Computed values

crystal & symmetry & case & functional & result \\
\hline
Ge$_4$SeS$_3$ & P-1 & substitutional Au impurity at the Ge site, ordered alloy, Wyckoff position 2i with 2 S and 1 Se neighbors at an average distance of 2.48 Å & r2SCAN+rVV10 & minimum Au–S interatomic distance in charge state +1 2.36 Å; Δr(Au) from the lattice site, q = +1 0.88 Å; minimum Au–S interatomic distance in charge state 0 2.33 Å; Δr(Au) from the lattice site, q = 0 0.88 Å; minimum Au–S interatomic distance in charge state -1 2.30 Å; Δr(Au) from the lattice site, q = -1 1.09 Å \\
stibnite Sb$_2$S$_3$ & - & substitutional Au impurity at the Sb site, Wyckoff 4c, CN = 6 (S), d$_{avg}$ = 2.84 Å & r2SCAN+rVV10 & minimum Au–S interatomic distance in charge state +2 2.37 Å; Δr(Au) from the lattice site, q = +2 1.01 Å; minimum Au–S interatomic distance in charge state 0 2.37 Å; Δr(Au) from the lattice site, q = 0 0.91 Å; minimum Au–S interatomic distance in charge state -2 2.35 Å; Δr(Au) from the lattice site, q = -2 1.51 Å \\